| crystal | symmetry | case | method | result |
|---|---|---|---|---|
| MnFePt | Fmm2, #42 | - | RPBE | density of states within about 0.4 eV of the Fermi level 1.154 states/eV per atom; largest spin moment on one atom 2.690 μB |
| RuNiCl6 | - | 2D form, biaxial in-plane strain ε = +0.5% | PBEsol | theoretical smallest direct gap 0.432 eV |